Calculated properties

Formula	Symmetry	System	Theory	Calculated E_g [eV]
NbW3Se8	Imm2	+4.5% shear strain between [001] and [010]	TPSS	0.00